Simulation summary

| Formula | Symmetry | Case | Functional | Remark | Result |
|---|---|---|---|---|---|
| tetragonal Sc$_{3}$Pd$_{12}$Sb | No. 123 | neutral Sc vacancy (V$_{Sc}$) (site 1 of 2), 32 atoms per supercell | r2SCAN | - | DOS within ~0.4 eV of E$_{F}$ 0.615 states/eV per atom |
| BaRu2Ge2 | Fddd | (100) surface, 7.9 Å film | PBEsol | - | surface formation energy 1.43 J/m^2 |
| orthorhombic Cr$_{2}$Pd$_{6}$Ni | No. 69 | (010) slab, film thickness 11.1 Å | PET-OMat-S (machine-learned potential) | not the ground state | surface formation energy 1.37 J/m^2 |
| Al2SeSTe | #9 | - | PET-OMAD-S+D3(BJ) (machine-learned potential) | - | arithmetic mean of the Voigt and Reuss shear moduli 22.01 GPa; Hill-averaged Young's modulus 52.99 GPa; maximum phonon frequency at Γ (simulation cell) 465.6 1/cm; mixing energy relative to Al$_{2}$Se$_{2}$Te and Al$_{2}$S$_{2}$Te in the I41md structure -0.268 meV atom⁻¹; ν$_{VRH}$ 0.204; longitudinal sound velocity v$_{l}$ (polycrystalline) 3.882 km s⁻¹ |
| orthorhombic Mn$_{5}$B$_{2}$Ge | No. 69 | - | r2SCAN | - | lattice constant a 7.983 Å; b lattice parameter 7.984 Å; lattice parameter c 10.76 Å |
| monoclinic ordered K$_{0.5}$Na$_{0.5}$TlBr$_{2}$ | No. 10 | Cd incorporated on the Tl sublattice (Cd$_{Tl}$) (site 1 of 2), 1 in every 8 substituted | TASK | - | total magnetic moment per cell 0.990 μB; maximum atom-resolved spin moment 0.377 μB |
| CaMgGa2Al | - | (100) film, about 11 Å thick, with Sn for the outermost Al | HSE06 | - | work function Φ 3.99 eV |
| Zr3Se2 | I4/mmm | (100) surface, 3.7 Å film | r2SCAN | - | mean distance to the closest neighbouring atom 2.636 Å; slab thickness d between the centres of the outermost atoms 3.802 Å; minimum atomic pair distance r$_{min}$ 2.629 Å |